Computed values

formula  space group  system  theory  remark  result
Al4 Ta1 Ti2  I4/mmm  -  MS0  -  D(E) averaged from about 0.2 eV below to about 0.2 eV above EF 0.527 states/eV per atom
Hf1 Mo1 N4 Zr2  Pmmm  -  HSE  -  D(E) averaged from about 0.2 eV below to about 0.2 eV above EF 0.242 states/eV per atom
B2 PtAl  Pm3̄m  -  WC  -  D(E) averaged from about 0.2 eV below to about 0.2 eV above EF 0.337 states/eV per atom; mean Fermi velocity ⟨vF⟩ 9.385 10⁵ m/s
Sc2CAs  P63/mmc  -  GGA-PBEsol  -  D(E) averaged from about 0.2 eV below to about 0.2 eV above EF 0.250 states/eV per atom; Voigt–Reuss–Hill shear modulus 68.09 GPa; Young's modulus (Voigt–Reuss–Hill average) 171.8 GPa; single-crystal elastic constant C11 195.7 GPa; single-crystal elastic constant C12 86.14 GPa; single-crystal elastic constant C13 72.14 GPa
Ag1 In1 S2  P3m1  -  OFR2  -  D(E) averaged from about 0.2 eV below to about 0.2 eV above EF 0.174 states/eV per atom
Pd1 Pt1 Zr2  Cmmm  -  LDA  -  D(E) averaged from about 0.2 eV below to about 0.2 eV above EF 0.962 states/eV per atom; mean Fermi velocity ⟨vF⟩ 4.851 10⁵ m/s
BaCaAg2Sn2  Imm2  -2.25% biaxial strain in the (100) plane  LDA  -  D(E) averaged from about 0.2 eV below to about 0.2 eV above EF 0.350 states/eV per atom
N2 Zr3  R3̄m  -  AM05  doubtful: the average over energy may be far from the value at the Fermi level itself, and can even change the other way  D(E) averaged from about 0.2 eV below to about 0.2 eV above EF 0.558 states/eV per atom